DFT results

B2AsP [#115]; MACE-MPA-0 (machine-learned potential); energy of mixing from BP and BAs in the F-43m structure 6.345 meV/atom
GaPt8 [#139]; PBEsol; density of states within about 0.2 eV of the Fermi level 0.955 states/eV per atom; shear modulus (Hill average) 70.82 GPa; Young's modulus (Hill average) 195.5 GPa; elastic constant C11 395.8 GPa; elastic constant C12 184.5 GPa; elastic constant C13 237.8 GPa
MoCoNi [P3m1]; TM; density of states within about 0.2 eV of the Fermi level 1.095 states/eV per atom; mean Fermi velocity 3.183 10⁵ m/s; spin polarisation near the Fermi level -20.93 %; largest spin moment on one atom 1.162 μB
Sn2SiGeN4 [#8]; HSE06; computed band gap 1.34 eV
AlCo2Ge [#123], neutral aluminum antisite on the cobalt site (AlCo), 32-atom cell; r2SCAN; density of states within about 0.4 eV of the Fermi level 0.518 states/eV per atom
W3V2Ti2 [#166], (10-11) face, 11.2 Å film; PBEsol; work function 3.66 eV
ZrHf3Pb2Ba2O12 [#115]; SCAN (remark: doubtful: it includes the strain energy of another functional's geometry); energy of mixing from BaPbHf2O6 and BaPbZr2O6 in the Fm-3m structure 0.037 meV/atom
V2Mg2O7 [#12], (110) face, 10.1 Å film; r2SCAN+D3(BJ); electron affinity 4.61 eV
CoRu3 [#194], (0001) face, 4.2 Å film; PBEsol; density of states within about 0.2 eV of the Fermi level 1.322 states/eV per atom; spin polarisation near the Fermi level -26.61 %; largest spin moment on one atom 0.780 μB
HgK2Cs2Sb2 [#166]; HSE06; computed band gap 1.30 eV
Ni7Pt3Fe4 [#123], lithium on the nickel site (LiNi) (site 4 of 4), 7.14% Li; PBEsol; density of states within about 0.4 eV of the Fermi level 1.148 states/eV per atom; spin polarisation near the Fermi level -44.31 %; net spin moment of the cell 31.81 μB; largest spin moment on one atom 2.736 μB
Er [P63/mmc], (0001) surface, 8.6 Å film; PBEsol; work function 3.11 eV [measured: Er (P63/mmc): work function 2.97 eV (polycrystal)]